| Compound | Symmetry | System | Method | Remark | Result | observed |
|---|---|---|---|---|---|---|
| Zn3Al2Ge3As8 | I-43m | - | HSE06 with spin-orbit coupling | - | difference between the direct and fundamental band gaps (HSE06+SOC) 0.00 eV; HSE06 band gap reduction due to spin-orbit coupling 0.10 eV | - |
| PtTi15O32 | I-4m2 | - | r2SCAN+U | - | calculated density 4.28 g/cm3; energy above the convex hull of competing phases 24 meV/atom | - |
| CaAg2Te2 | P-3m1 | neutral missing Ca atom | r2SCAN+rVV10 | - | change in net magnetic moment per vacancy 0.00 Bohr magnetons | - |
| lanthanum lutetium oxide | R-3 | (0001) surface plane | DFT (r2SCAN) | - | surface energy γ 0.8 J/m^2 | - |
| Nd2NiIn | Cmcm | - | DFT (PBEsol) | 4f moments left out | total magnetic moment per atom 0.0 Bohr magnetons per atom | - |
| Sc3Ru4Bi | Im-3m | - | r2SCAN+rVV10 | - | formation enthalpy -0.5 eV per atom | - |
| Li23CuHf12O36 | C2 | - | DFT (r2SCAN) | - | bulk modulus B0 115 GPa | - |
| Pb17PdTi6O36 | Cm | - | hybrid DFT (HSE06) | - | calculated band gap 1.4 eV | - |
| Nb4Pt4In3Ga | P-43m | - | DFT (PBEsol) | - | formation enthalpy -0.5 eV per atom | - |
| Pt3SnBi2 | P63/mmc | - | r2SCAN+rVV10 | - | shear modulus 36 GPa; modulus of elasticity 99 GPa | - |
| KPdNb7O19 | Pc | - | DFT (r2SCAN) | - | cell volume per atom 13 Å³ per atom | - |
| AcRuO3 | Pnma | - | DFT (r2SCAN) | - | formation enthalpy -2.4 eV per atom | - |
| Rb2Ba3Si4Te4O24 | R-3 | - | r2SCAN+rVV10 | - | formation enthalpy -2.2 eV per atom | - |
| SrLa2Co2O6 | C2/m | - | r2SCAN+U | - | largest atomic magnetic moment 2.42 Bohr magnetons; magnetization 0.00 T; min(E_non-FM) − EFM -94 meV per magnetic atom | - |
| Mg13Hg4Al12 | I-43m | - | DFT (r2SCAN) | - | cell volume per atom 20 Å³ per atom | - |
| Ag2MgSiS4 | I-42m | (001) surface plane | RPBE | - | ΔE_H (RPBE) 1.50 eV | - |
| RbHf3N4 | P63mc | - | DFT (PBEsol) | - | calculated density 10.45 g/cm3; energy above the convex hull of competing phases 92 meV/atom; total density of states (TDOS) at EF 0.37 per eV per atom | - |
| Ag2BeSnS4 | I-4 | element: Sn | r2SCAN-L | - | mean shielding of ¹¹⁹Sn 2618 ppm; spread of ¹¹⁹Sn's shielding between its sites 0 ppm | - |
| Ba4Y2Cu7O14 | Cmmm | interstitial O | DFT (r2SCAN) | - | interstitial oxygen binding energy 1.02 eV; volume change on inserting one O atom -1.3 Å^3; change in total magnetic moment of the cell on adding one O atom -0.27 Bohr magnetons; magnitude of the relaxation volume of a single O interstitial 1.3 Å^3 | - |
| cubic MnV2O4 | - | - | DFT (r2SCAN) | - | calculated density 4.83 g/cm3; energy above the convex hull of competing phases -36 meV/atom; E_coh 5.90 eV per atom | density = 4.76 g/cm³ (cubic spinel, pycnometry) |
| Mg31Pd2Zr15O64 | Pm | - | hybrid DFT (HSE06) | - | calculated Eg (with SOC) 2.33 eV | - |
| CuMg8Mn7O24 | P-1 | (001) surface, on: anion | r2SCAN+U | - | ΔE_H* (anion site) -2.26 eV | - |
| Sr4Sm4Ga3AlO16 | P-1 | against: CdTe | G0W0 from r2SCAN | 4f levels left out | calculated Eg^G₀W₀ 6.27 eV | - |
| sodium tetrachloromercurate | Fd-3m | - | DFT (r2SCAN) | - | high-frequency dielectric constant ε∞ (r2SCAN) 2.92 | - |
| KCaReO5 | Cmcm | - | DFT (r2SCAN) | - | cell volume per atom 16 Å³ per atom | - |
| Ti2Rh3GeSb3 | P3m1 | - | DFT (PBEsol) | - | bulk modulus B0 143 GPa | - |
| Zr3Co39Ga38 | P4/m | - | DFT (r2SCAN) | - | shear modulus 78 GPa; modulus of elasticity 203 GPa | - |
| Cs8Pb7HgBr24 | P-1 | (110) surface | r2SCAN+rVV10 | - | surface energy γ 0.2 J/m^2 | - |
| Be6BCl3F12 | R3m | - | DFT (r2SCAN) | - | cell volume per atom 14 Å³ per atom | - |
| Na2TaNbTe4 | P-6m2 | - | the study of doping limits (r2SCAN+rVV10, against HSE06's band edges) | - | p-type doping limit above the VBM -1.26 eV; n-type doping limit below the CBM 1.01 eV | - |
| zinc titanium nitride | Pm | (010) surface plane | r2SCAN+rVV10 | may be polar | surface energy γ 2.1 J/m^2 | - |
| NiPt3Al4 | R3 | - | DFT (r2SCAN) | - | calculated density 11.17 g/cm3; energy above the convex hull of competing phases 12 meV/atom; E_coh 5.50 eV per atom; total density of states (TDOS) at EF 0.17 per eV per atom | - |